First-principles data

crystal	symmetry	system	method	remark	result
ordered Cd0.125Hg0.375Mg0.5S0.25Se0.75	Cm	-1% uniaxial strain along [010]	HSE06	-	calculated electronic band gap 1.19 eV
CaFeOTe	P21/m	-1% biaxial strain in the (001) plane	HSE06	-	magnetic moment 0.00 Bohr magnetons per atom
CBr2OS	P21/c	on the lattice of CCl2OS	DD-r²SCANH+SOC	-	calculated lowest direct bandgap 4.265 eV
Ca1 N3 Ru1	Cmcm	-	PET-OMat-S (machine-learned potential)	-	incompressibility 98 GPa
C14H14N4O6	P-1	at 3 GPa	r²SCAN+D3(BJ)	doubtful	average electron effective mass 3.15 m0
Co1 Rh3 Sc2 Sn2	Fmmm	-1.5% uniaxial strain along [100]	HSE12s	-	calculated electronic band gap 0.00 eV
O6 Sc1 Sr2 Ta1	P4/mmm	-	PBEsol	-	V/N 13.2 Å^3/atom
Ge2 O6 Zr1	P-31m	-	MACE-MPA-0 (machine-learned potential)	-	ΔE_f -2.35 eV atom⁻¹